First-principles data

When O4 S2 Ti3 (C2/m) is calculated with vdW-DF2, the heat of formation is -2.67 eV per atom.

When Ba1 Ca1 In2 Zn2 (P-3m1) is calculated with PET-OMat-S (machine-learned potential), the stiffness matrix element C44 is 13.64 GPa, the ν_H is 0.255, the polycrystalline longitudinal elastic wave velocity v_l is 3.339 km s⁻¹, the speed of sound (shear waves, polycrystal) is 1.916 km s⁻¹ and the Debye temperature Θ_D from the average sound velocity is 208.4 K.

In the lab, Cu0.75Ni0.25 (alloy, Fm-3m) shows a band gap of 0 eV (metallic, no gap). When Cu3 Ni1 (Cmmm) is calculated with HISS, the computed band gap E_g is 0.00 eV.

We ran r²SCAN on Cd1 Mg1 S7 Zn5 (R3m) and found that its electron band mass is 0.22 m_0.